DFT results

At the HSE06 ΔSCF on r2SCAN geometries level, an In atom (with a share of the trapped electrons; neighbours O at 2.21, 2.31 and 2.37 Å; nearest metal In at 3.52 Å; 2.91 Å from the defect) at interstitial H (charge -1; as a hydroxyl; nearest metals Ga at 2.4 Å, Zn at 2.7 Å, In at 2.7 Å, In at 2.9 Å and Ga at 2.9 Å) in amorphous InGaZnO4 of low density (4.75 g/cm³) (remark: not checked against measurements; a learned potential made the glass; it may ionize in a larger cell; metals trap two of the electrons, and in HSE06 such forms are almost never as stable as charge +1; without the cell's charged background, about 0.2 eV higher per unit of positive charge) shows an In 3d core-level shift (CLS) from the mean In binding energy in the pristine film of -1.33 eV.